DFT results

With optB88-vdW//rev-vdW-DF2, we obtain for an adlayer of CN on Al/Ir-terminated IrAl(110) (1.02 nm² cell) (remark: not checked against measurements; at best metastable in rev-vdW-DF2; a forced packing, past saturation) an adlayer energy of formation normalized per adsorbate, 12.7 adsorbates per nm², reference gases CH4, NH3 and H2 of 3.17 eV. Calculations on the gas-phase silylation SiH(CH3)3 + Si2H6 → CH3Si(CH3)2SiH3 + SiH4 with PBE0-D3(BJ)//ωB97X-D3(BJ) (remark: not checked against measurements) yield a reaction enthalpy ΔH_r (298 K) of 2.5 kJ mol⁻¹. With harmonic transition-state theory on r2SCAN+rVV10//rev-vdW-DF2, we obtain for *BH3 → *BH2 + *H over Rh(111) (remark: the same calculation in rev-vdW-DF2 missed its lab check on barriers; the slab's lower magnetic state isn't used) a log10 of the forward rate constant in s⁻¹ at 200 °C of 12.8, a log10 of the forward rate constant in s⁻¹ at 300 °C of 13.0, a log10 of the forward rate constant in s⁻¹ at 400 °C of 13.1, a log10 of the reverse reaction rate per site in s⁻¹ at unit coverages and 300 °C of 11.1 and a log10 of the fraction of gas-phase collisions with the surface that lead to reaction at 300 °C of 0.0. Calculations on interstitial Hf in monoclinic HfO2 in P21/c (charge +3, spin 1/2, about C1 symmetry, nucleus: Hf with 7 O at 2.06 to 2.19 Å, 3.28 Å from the atom with the most spin) with PBEsol on HSE06 geometries yield a site spin magnetisation (Voronoi-cell integration) of 0.008 electrons. Calculations on the gas-phase reaction SiH2F2 → SiHF2 + H with PBE0-D3(BJ) yield a BDE_298 of 380.8 kJ mol⁻¹ and an entropy change of the reaction at 298 K and 1 bar of 124 J/(mol K). With r2SCAN + transition-state theory with a kT/h prefactor, we obtain for a near-interface Ge dangling bond backed by three Ge, GeO2 on Ge(001) (1.5 Å into the Ge from interface 2, total charge +1, reaction: Ge-H + H in a bond of the channel → bare Ge + H2) (remark: one path at one site in one model; not checked against measurements) a base-10 logarithm of the reverse rate constant (s⁻¹) including zero-point energy at 125 °C of 4.4 and a base-10 logarithm of the reverse rate constant (s⁻¹) including zero-point energy at 400 °C of 8.1. Calculations on Al(CH3)3 adsorbed on Al-terminated RuAl(100) precovered with 1.2 (EtCp) per nm² (surface cell area 1.61 nm²) with rev-vdW-DF2 (remark: this method missed its lab check on clean surfaces; the search may have missed a lower arrangement of the layer; the clean surface's cell may differ in width) yield an adsorption energy penalty vs. the clean surface (positive = weaker binding) of 0.04 eV. With rev-vdW-DF2 on r2SCAN+rVV10 geometries, we obtain for one He atom on free-standing monolayer h-BN with a six-atom hole (one ring) whose 6 rim atoms each carry one H (remark: r2SCAN+rVV10 missed its lab check on the few such cases measured) a ΔE_ads in the physisorption well (negative when bound) of -0.021 eV.